Simulation summary

| Formula | System | Theory | Remark | Result |
|---|---|---|---|---|
| missing oxygen atom with 2 added hydrogen atoms near the interface of o-Hf0.5Zr0.5O2(100) on a-SiO2 | within orthorhombic-phase Hf0.5Zr0.5O2 at a distance of 5.9 Å from interface 1 | HSE06 hybrid DFT | one site in one model; the passivant doesn't stay bonded at the defect | net spin magnetic moment in charge state +4 0.00 Bohr magnetons |
| a Si vacancy near the interface of nitrided SiO2 on the polar faces of 4H-SiC | 5.8 Å into the 4H-SiC from interface 1, the Si face, (0001), of 4H-SiC against nitrided SiO2, at a site bonded to 4 C | HSE06 hybrid DFT | one site in one model | net spin magnetic moment in charge state -2 0.00 Bohr magnetons; shortest C–C internuclear distance across the vacancy with defect charge q = -2 3.24 Å |
| a Si vacancy near the interface of Al2O3 on Si(001) | 3.0 Å into the Si from interface 2, the lower (001) face of Si against Al2O3, at a site bonded to 4 Si | HSE06 hybrid DFT | one site in one model | net spin magnetic moment in charge state -3 1 Bohr magnetons; shortest Si–Si internuclear distance across the vacancy with defect charge q = -3 3.15 Å; maximum on-site spin moment from Hirshfeld partitioning, on Si, charge state -3 0.44 Bohr magnetons |
| V_Si near the interface of Al2O3 on the 4H polytype of SiC, (0001) face | in 4H-SiC, 5.9 Å from interface 1 on the Si face (0001) facing Al2O3, bonded to 4 C | HSE06 hybrid DFT | one site in one model | net spin magnetic moment in charge state -1 3 Bohr magnetons; shortest C–C internuclear distance across the vacancy with defect charge q = -1 3.29 Å; maximum on-site spin moment from Hirshfeld partitioning, on C, charge state -1 0.49 Bohr magnetons |
| an O vacancy near the interface of HfO2 on GaN(0001) | 1.9 Å into the amorphous HfO2 from interface 2, the N face, (000-1), of GaN against HfO2, at a site bonded to 2 Hf | HSE06 hybrid DFT | one site in one model | net spin magnetic moment in charge state +1 1 Bohr magnetons; shortest Hf–Hf internuclear distance across the vacancy with defect charge q = +1 3.17 Å; maximum on-site spin moment from Hirshfeld partitioning, on Hf, charge state +1 0.34 Bohr magnetons |
| V_O defect in the vicinity of the interface between HfO2 and the Ga-terminated (001) surface of GaAs | 4.4 Å into the amorphous HfO2 from interface 2, the lower cation-terminated (001) face of GaAs against HfO2, at a site bonded to 3 Hf | HSE06 hybrid DFT | one site in one model | net spin magnetic moment in charge state +1 1 Bohr magnetons; shortest Hf–Hf internuclear distance across the vacancy with defect charge q = +1 3.29 Å; maximum on-site spin moment from Hirshfeld partitioning, on Hf, charge state +1 0.29 Bohr magnetons |
| Ga dangling bond (backed by three N) with added NH2 near the interface of Al2SiO5 on GaN(0001) | at a depth of 0.8 Å in GaN, measured from interface 1 between its Ga face (0001) and Al2SiO5 | HSE06 hybrid DFT | one site in one model; its depth differs with its charge | net spin magnetic moment in charge state +1 1 Bohr magnetons; maximum on-site spin moment from Hirshfeld partitioning, on N, charge state +1 0.65 Bohr magnetons |
| interstitial N near the interface of amorphous HfO2 on amorphous InGaZn4O7 | 0.6 Å into the amorphous HfO2 from interface 2, bonded to 3 O at charge +5, bonded to 1 Hf + 1 In + 1 O + 1 Zn at charge -1 | HSE06 hybrid DFT | one site in one model; its depth differs with its charge | net spin magnetic moment in charge state +3 0.00 Bohr magnetons; nearest-neighbor distance of the N atom, to O, charge state +3 1.357 Å; net atomic charge on the N atom from IAO population analysis, charge state +3 0.30 e |
| one phosphorus atom on suspended monolayer 1H-WS2 with a single top-side sulfur vacancy | as landed from underneath | HSE06-D3(BJ) on r²SCAN+rVV10 geometries | - | M_tot (spin) 1 Bohr magnetons; calculated Γ–Γ electronic gap with 80 membrane atoms per supercell 0.99 eV |
| oxygen interstitial near the heterointerface of an amorphous HfO2 film on amorphous InGaZnO4 | 0.7 Å inside amorphous InGaZnO4 from interface 2, 1×Hf + 1×In + 1×O bonding in charge state +1, 2×Hf + 1×In in charge state -2 | HSE06 hybrid DFT | one site in one model | net spin magnetic moment in charge state +1 1 Bohr magnetons; O–O bond length, the shortest bond of the O atom, in charge state +1 1.291 Å; net atomic charge on the O atom from IAO population analysis, charge state +1 -0.19 e; maximum on-site spin moment from Hirshfeld partitioning, on O, charge state +1 0.46 Bohr magnetons |
| P_Si–H complex near the Si(001)/HfO2 interface | 3.1 Å deep in Si, interface 1, top HfO2/Si(001) interface | HSE06 hybrid DFT | one site in one model | net spin magnetic moment in charge state -2 0.00 Bohr magnetons |
| near-interface O vacancy with 2 N substituted for 2 O beside it, for amorphous HfO2 on amorphous SiO2 | distance from interface 1 into the amorphous HfO2: 1.2 Å | HSE06 hybrid DFT | one site in one model | net spin magnetic moment in charge state +1 1 Bohr magnetons; maximum on-site spin moment from Hirshfeld partitioning, on N, charge state +1 0.79 Bohr magnetons |